First-principles data

HSE06 on r²SCAN geometries predicts that F_O-doped rutile-type GeO2 (P42/mnm) at 3.12% O-site occupancy (2.2×10^21 cm^-3) (periodic array of neutral dopants, at the undoped r2SCAN lattice, no spin-orbit coupling) (remark: this method missed its lab check) has an E_F − E_V of 5.072 eV, a doping-induced increase in optical bandgap of 1.654 eV, an optical effective mass of electrons m*_opt of 0.514 m₀ and an unscreened plasma frequency of 2.45 eV.
harmonic transition-state theory on RPBE//rev-vdW-DF2 gives the reaction Ru(MeCp)2* → Ru(cyclo[C(CH2)CHCHCHCH])(MeCp)* + H* on Ru(0001) (remark: an adsorbate's ring lies on the surface, and has nearly left its metal) a log10 k_b (s⁻¹ per site, unit coverages) at 300 °C of -0.8.